First-principles data

| crystal | case | method | remark | binding energy of the Pd 3d5/2 photoemission line (zero at the Fermi level, calibrated using one measured line) [eV] | Pd 3d5/2 BE shift from the substrate signal [eV] |
|---|---|---|---|---|---|
| clean Pd(111) | surface Pd atom (bonded to 9 Pd, and to Ti of the adsorbate; 0.1 Å above the adsorbate-free surface's top heavy atom) beside the adsorbed product of the step Ti(NMe2)4 → Ti(NMe2)3* + NMe2*, surface coverage 0.95 nm⁻² | PBEsol ΔSCF on r2SCAN+rVV10 geometries | its lab check passed, but had no case like this; the product may have lower forms | 335.62 | 0.53 |